First-principles data

Compound	Space group	Functional	Remark	Result
NdYBr3	C2/m, monoclinic	r2SCAN+rVV10	-	electron effective mass along the b axis 0.97 m0; m_e*[001] 1.7 m0; electron effective mass m* parallel to the reciprocal axis a* 20 m0
Ho2CuGe4O12	P-1, triclinic	HSE06 hybrid DFT	4f levels left out	calculated band gap 4.30 eV